## LiAsF6 (space group R-3), Sn substituting for As, 1 in 4
LDA results
remark: doubtful: it includes the strain energy of another functional's geometry
ΔE_sub: 1.65 eV

## CuP2 (space group P21/c, no. 14), silver at the copper position, substituted fraction x = 1/8
PBE results
ΔE_sub: 0.53 eV

## WMoS4 (space group P-6m2, no. 187), bismuth at the tungsten position, substituted fraction x = 1/4
PBEsol results
remark: doubtful: it includes the strain energy of another functional's geometry
ΔE_sub: 6.69 eV

## MgZnO2 (space group P4/mmm, no. 123), aluminum at the magnesium position, substituted fraction x = 1/8
PBEsol results
remark: doubtful
ΔE_sub: 1.11 eV